Computed values

Within rev-vdW-DF2, monoclinic TiW2S5Te (space group Cm, monoclinic) (-0.5% biaxial strain in the (001) plane) is found to have a computed E_gap of 0.19 eV.
tetragonal Ti2Fe2Rh2SiAl (space group P-4m2, tetragonal) was studied in PET-OMat-S (machine-learned potential) (remark: without LO-TO splitting), where its top zone-centre optical mode equals 410 cm⁻¹.
Within HSE06+D3(BJ), trigonal HfSTe (space group P3m1, trigonal) is found to have a computed E_gap of 0.32 eV.
Within GGA-PBEsol, monoclinic Zn3NaAgO4 (space group Cm, monoclinic) is found to have a mean density of states in a window of roughly ±0.2 eV centred on EF of 0.064 states/eV per atom.